Calculations on a neutral hydrogen interstitial defect (H_i) in Ir2Rh9Pt (P4/mmm) (vs. pure elements, 48 atoms/cell) with GGA-PBEsol yield a formation energy of 0.10 eV. Calculations on a neutral vacant indium site (VIn) (4-fold site) in CuBiIn4Se8 (R3m) (vs. pure elements, 28 atoms/cell) with HSE (remark: doubtful: it includes the strain energy of another functional's geometry) yield a formation energy of 3.41 eV. With r2SCAN+SOC, we obtain for neutral antisite zirconium on the hafnium sublattice (ZrHf) (site 2 of 2) in Hf4Zr3N7 (C2/m) (vs. pure elements, 42 atoms/cell) (remark: doubtful: it includes the strain energy of another functional's geometry) a formation energy of -0.09 eV. With r2SCAN+SOC, we obtain for a neutral aluminum interstitial (Al_i) in ZrIn2Al (I4/mmm) (vs. pure elements, 36 atoms/cell) (remark: doubtful: it includes the strain energy of another functional's geometry) a formation energy of 1.78 eV. Calculations on neutral antisite molybdenum on the vanadium sublattice (Mo_V) in VMo2 (Cmcm) (molybdenum-rich, 36 atoms/cell) with HSE (remark: doubtful: it includes the strain energy of another functional's geometry) yield a formation energy of -0.23 eV. With r²SCAN, we obtain for a neutral Rh vacancy (site 1 of 3) in La2Rh4AgAs3 (P-4m2) (30-atom cell, from the pure elements) a formation energy of 1.27 eV. With MS0, we obtain for a neutral vacant silicon site (VSi) (site 4 of 5) in HfCo2NiSi5 (P3m1) (vs. pure elements, 36 atoms/cell) (remark: doubtful: it includes the strain energy of another functional's geometry) a formation energy of 2.58 eV. With MS-B86bl, we obtain for a neutral vacant indium site (VIn) (5-fold site) in CaPd2In7 (I4/mmm) (vs. pure elements, 30 atoms/cell) (remark: doubtful: it includes the strain energy of another functional's geometry) a formation energy of 1.25 eV.